Calculated properties

wet-etch reaction in which liquid water breaks the Ge-Ge bond of germanium modeled as a GeH$_2$(GeH$_3$)-GeH$_3$ cluster, +6 explicit H2O, pure H2O, direct, no adduct
functional: LC-ωPBE-D3(BJ)/SMD//B3LYP-D4
remark: this method missed its lab check; no saddle was found, so a constrained structure stands in for it
free energy of activation for step 1 (Ge-Ge bond rupture with Ge-O bond formation) relative to the separate reactants at 25 °C: 173.4 kJ/mol

aqueous Si-Si bond cleavage of SiHF-Si by F⁻ plus NH$_4$⁺, ten-atom silicon cage capped with H, edge site, as on the (100) face (cluster model), explicit solvation by 3 extra waters, 1 molar etchant in preassociated form, associative channel
functional: ωB97M-V/C-PCM//B3LYP-D4
remark: this method missed its lab check; no saddle was found, so a constrained structure stands in for it
Gibbs free energy of the first transition state (Si-F bond formation) relative to the separated reactants at 25 °C: 36.3 kJ/mol

aqueous hydrolysis of Si(OH)$_3$-OH at the Si–O linkage, associative mechanism, in pure water, 4 extra water molecules treated explicitly
functional: PBE0-D3(BJ)/SMD//B3LYP-D4
remark: this method missed its lab check; in ωB97M-V/SMD it lies below a neighboring minimum, so is no barrier from that side
ΔG at 25 °C from the separated reactants to the first transition state (Si–O bond formation with hydrogen transfer): 74.7 kJ/mol
ΔG(TS2, 2 H transfers) vs. separated reactants at 25 °C: 80.3 kJ/mol

the aqueous cleavage of the Ge-O bond of Ge(GeH3)3-OH (a cluster model of germanium) by HF2⁻, 3 further explicit waters, etchant at 1 mol/L, associative path
functional: ωB97M-V/SMD//B3LYP-D4
remark: this method missed its lab check; no saddle was found, so a constrained structure stands in for it; in ωB97M-V/SMD it lies below a neighboring minimum, so is no barrier from that side
Gibbs free energy of the first transition state (Ge-F bond formation) relative to the separated reactants at 25 °C: 37.1 kJ/mol

the aqueous cleavage of the Si-N bond of SiF3-N(SiH3)2 (a cluster model of silicon nitride) by OH⁻, 2 further explicit waters, etchant at 1 mol/L, associative path
functional: ωB97M-V/C-PCM//B3LYP-D4
remark: this method missed its lab check; no saddle was found, so a constrained structure stands in for it; in ωB97M-V/SMD it lies below a neighboring minimum, so is no barrier from that side
ΔG at 25 °C from the separated reactants to the first transition state (Si–O bond formation with hydrogen transfer): 36.9 kJ/mol

aqueous cleavage of the Ga-N bond of Ga(OH)2(H2O)-NHGa(OH)2(H2O) (a cluster model of GaN) by NH2OH (by its O), 3 additional explicit H₂O, etchant at 1 mol L⁻¹, path starting with binding of the new group at the metal center
functional: r²SCAN-D4/SMD//B3LYP-D4
remark: this method missed its lab check; includes the metal's uptake of water; the metal may hold too few waters; forms with a further bridge, which can be much lower, were left out
Gibbs free energy of the first transition state (Ga-O bond formation) relative to the separated reactants at 25 °C: 6.8 kJ/mol

the aqueous cleavage of the Si-N bond of SiF3-NHCH3 (a cluster model of SiCN) by HF with H3O⁺, 3 further explicit waters, etchant at 1 mol/L, its parts already together, associative path
functional: ωB97M-V/SMD//B3LYP-D4
remark: this method missed its lab check; no saddle was found, so a constrained structure stands in for it; in ωB97M-V/SMD it lies below a neighboring minimum, so is no barrier from that side
Gibbs free energy of the first transition state (Si-O bond formation) relative to the separated reactants at 25 °C: 32.1 kJ/mol

In(OH)$_2$(H$_2$O)–PH$_2$ + H$_3$O⁺(aq) (In–P acid hydrolysis, InP cluster model), hydrolysis reaction, 3 additional explicit waters, etchant concentration 1 mol/L
functional: DLPNO-CCSD(T)/CBS//B3LYP-D4 plus ωB97M-V/SMD solvation
remark: this method missed its lab check; includes the metal's uptake of water; the metal may hold too few waters
ΔG‡(TS1) vs. separated reactants, 3 H transfers, 25 °C: 58.4 kJ/mol
Gibbs energy of the reaction intermediate referenced to the infinitely separated reactants (bond still intact, nothing newly coordinated to the metal except water, 25 °C): -6.6 kJ/mol
relative Gibbs energy of the post-reaction complex (25 °C, separated reactants as zero): -13.2 kJ/mol